Simulation summary

| compound | symmetry | system | expt. | theory | remark | result |
|---|---|---|---|---|---|---|
| H4MnO2Cl2 | C2/m | uniaxial [001] strain of +3%, laterally clamped | - | LDA+U | not the ground state | maximum site-projected spin moment 4.520 μB |
| FeS | P-6m2 | 6 GPa | FeS (hexagonal) at ambient pressure: ordered moment 4 μB (for Fe, neutron diffraction) | PBEsol+SOC | not the ground state | DOS within ~0.2 eV of E_F 0.987 states/eV per atom; maximum site-projected spin moment 1.867 μB; largest orbital moment magnitude on any atom 0.039 μB |
| Ti3Co5Al4 | Pmm2 | +4.5% biaxial strain in the (010) plane | - | PBEsol | - | DOS within ~0.4 eV of E_F 0.746 states/eV per atom; spin polarization near the Fermi level -2.84 %; maximum site-projected spin moment 0.206 μB; energy relative to the unstrained structure 35.13 meV atom⁻¹; mean in-plane stress (negative in compression) 8.467 GPa |
| NbMoWSSe5 | Cm | ε_biax = +2.4% in the (001) plane | - | r2SCAN+D3(BJ) | - | V/N 21 Å^3/atom |